{"formula": "Th2Zn17-type Y2Co17", "xc": "r2SCAN with spin–orbit coupling", "Y orbital moment for magnetization along the c axis [μB]": -0.024, "orbital moment per Y atom (M ∥ a) [μB]": -0.023}
{"formula": "V4FeRh4", "sg": "I4/mmm, #139", "xc": "r2SCAN with spin–orbit coupling", "Fe orbital moment for magnetization along the c axis [μB]": 0.051, "orbital moment per Fe atom (M ∥ a) [μB]": 0.060}
{"formula": "MnRhP2", "sg": "Pmc21, #26", "xc": "r2SCAN with spin–orbit coupling", "orbital moment per Mn atom (M ∥ a) [μB]": 0.023, "orbital magnetic moment of manganese with spins along the b axis [μB]": 0.021}
{"formula": "Ti3RuTe6", "sg": "R-3, #148", "xc": "r2SCAN with spin–orbit coupling", "Ru orbital moment for magnetization along the c axis [μB]": 0.009, "Te orbital moment for magnetization along the c axis [μB]": 0.007, "orbital moment per Ru atom (M ∥ a) [μB]": 0.005, "orbital moment per Te atom (M ∥ a) [μB]": 0.006}
{"formula": "MnRh2Pt", "sg": "P4/mmm, #123", "xc": "r2SCAN with spin–orbit coupling", "orbital moment per Mn atom (M ∥ a) [μB]": 0.027, "orbital moment per Rh atom (M ∥ a) [μB]": -0.013, "Mn orbital moment for magnetization along the c axis [μB]": 0.028, "Rh orbital moment for magnetization along the c axis [μB]": -0.011}
{"formula": "Y2MnNi3Ga4", "sg": "P-4m2, #115", "xc": "r2SCAN with spin–orbit coupling", "Mn orbital moment for magnetization along the c axis [μB]": 0.009, "orbital moment per Mn atom (M ∥ a) [μB]": 0.014}
{"formula": "NiTeSe4", "sg": "C2/m, #12", "xc": "r2SCAN with spin–orbit coupling", "orbital moment per Ni atom for M ∥ [0.31 0.01 1] [μB]": 0.024, "orbital moment per Ni atom for M ∥ [1 0.10 −0.69] [μB]": 0.025}
{"formula": "Hg2MnF8", "sg": "C2/m", "xc": "r2SCAN with spin–orbit coupling", "orbital moment per Mn atom for M ∥ [0.12 0 1] [μB]": -0.023}
{"formula": "FePt4Cu3", "sg": "P4/mmm", "xc": "r2SCAN with spin–orbit coupling", "Fe orbital moment for magnetization along the c axis [μB]": 0.078, "Pt orbital moment for magnetization along the c axis [μB]": 0.036, "orbital moment per Fe atom (M ∥ a) [μB]": 0.062, "orbital moment per Pt atom (M ∥ a) [μB]": 0.048}
{"formula": "CrMnCo4", "sg": "C2/m, #12", "xc": "r2SCAN with spin–orbit coupling", "orbital moment per Cr atom for M ∥ [−0.88 0 1] [μB]": -0.001, "orbital moment per Mn atom for M ∥ [−0.88 0 1] [μB]": 0.016, "orbital magnetic moment of chromium with spins along the b axis [μB]": -0.008, "orbital magnetic moment of manganese with spins along the b axis [μB]": 0.013}
{"formula": "Sr3Mn2Cu2As4", "sg": "P-3m1, #164", "xc": "r2SCAN with spin–orbit coupling", "Mn orbital moment for magnetization along the c axis [μB]": 0.006, "orbital moment per Mn atom (M ∥ a) [μB]": 0.015}
{"formula": "Na2LiCrH6", "sg": "Fm-3m, #225", "xc": "r2SCAN with spin–orbit coupling", "Cr orbital moment for magnetization along the c axis [μB]": -0.013, "orbital moment per Cr atom (M ∥ a) [μB]": -0.013}